When MgAu2Zn (P4/mmm) is calculated with r2SCAN, the elastic shear modulus is 27.5 GPa, the elastic modulus is 76.3 GPa, the Poisson's ratio is 0.38, the calculated density is 12.2 g/cm3, the inverse volume compressibility is 110 GPa and the universal anisotropy index (5G_V/GR + KV/KR − 6) is 5.8. We ran r2SCAN on La4AgZn3 (P4/mmm) and found that its elastic shear modulus is 23.2 GPa, its elastic modulus is 60.3 GPa, its Poisson's ratio is 0.30, its calculated density is 6.67 g/cm3, its inverse volume compressibility is 50.5 GPa and its universal anisotropy index (5G_V/GR + KV/KR − 6) is 0.89. When Nb2W3Mo4 (P-3m1) is calculated with r2SCAN, the elastic shear modulus is 121 GPa, the elastic modulus is 315 GPa, the Poisson's ratio is 0.30, the calculated density is 12.8 g/cm3, the inverse volume compressibility is 267 GPa and the universal anisotropy index (5G_V/GR + KV/KR − 6) is 0.28. We ran r2SCAN on CaBi2O4 (C2/c) and found that its elastic shear modulus is 21.1 GPa, its elastic modulus is 51.7 GPa, its Poisson's ratio is 0.23, its calculated density is 7.01 g/cm3, its inverse volume compressibility is 29.9 GPa and its universal anisotropy index (5G_V/GR + KV/KR − 6) is 0.91. We ran r2SCAN on BaSrPt8B2 (P6/mmm) and found that its elastic shear modulus is 49.9 GPa, its elastic modulus is 136 GPa, its Poisson's ratio is 0.36, its calculated density is 14.7 g/cm3, its inverse volume compressibility is 166 GPa and its universal anisotropy index (5G_V/GR + KV/KR − 6) is 0.32. We ran r2SCAN+U on CrSnIrO6 (P42nm) and found that its elastic shear modulus is 107 GPa, its elastic modulus is 278 GPa, its Poisson's ratio is 0.30, its calculated density is 7.76 g/cm3, its inverse volume compressibility is 226 GPa and its universal anisotropy index (5G_V/GR + KV/KR − 6) is 1.8. We ran r2SCAN on La2Ru2Zn15 (R-3m) and found that its elastic shear modulus is 51.8 GPa, its elastic modulus is 132 GPa, its Poisson's ratio is 0.28, its calculated density is 7.95 g/cm3, its inverse volume compressibility is 97.7 GPa and its universal anisotropy index (5G_V/GR + KV/KR − 6) is 0.11. When silicon carbide (SiC) (P6_3mc) is calculated with r2SCAN, the elastic shear modulus is 203 GPa, the elastic modulus is 469 GPa, the Poisson's ratio is 0.16, the calculated density is 3.22 g/cm3, the inverse volume compressibility is 228 GPa and the universal anisotropy index (5G_V/GR + KV/KR − 6) is 0.12. Experimentally, SiC (phase not stated) has a Young's modulus of 400 GPa (fibre), a Poisson's ratio of 0.19 (298 K), a density of 3.2 g/cm³ (fiber) and a bulk modulus of 214 GPa (ceramic, armour-grade tile, density 3.152 g/cm3, ultrasonic). Experimentally, SiC (α (mainly 6H), P63mc) has a shear modulus of 183 GPa (ceramic, pressureless sintered with B, residual graphite, density 3.163 g/cm3, ultrasonic wave speeds). We ran r2SCAN on CrFe3Ir12 (P4/mmm) and found that its elastic shear modulus is 174 GPa, its elastic modulus is 439 GPa, its Poisson's ratio is 0.26, its calculated density is 19 g/cm3, its inverse volume compressibility is 306 GPa and its universal anisotropy index (5G_V/GR + KV/KR − 6) is 0.51. We ran r2SCAN+rVV10 on TlNdS2 (R-3m) and found that its elastic shear modulus is 27.0 GPa, its elastic modulus is 68.3 GPa, its Poisson's ratio is 0.27, its calculated density is 6.20 g/cm3, its inverse volume compressibility is 48.9 GPa and its universal anisotropy index (5G_V/GR + KV/KR − 6) is 0.70. When V4GaC2 (Cmcm) is calculated with r2SCAN, the elastic shear modulus is 118 GPa, the elastic modulus is 301 GPa, the Poisson's ratio is 0.27, the calculated density is 6.31 g/cm3, the inverse volume compressibility is 217 GPa and the universal anisotropy index (5G_V/GR + KV/KR − 6) is 0.65. We ran r2SCAN on CaRh4Sn6 (I-42m) and found that its elastic shear modulus is 59.2 GPa, its elastic modulus is 152 GPa, its Poisson's ratio is 0.28, its calculated density is 8.28 g/cm3, its inverse volume compressibility is 114 GPa and its universal anisotropy index (5G_V/GR + KV/KR − 6) is 0.30.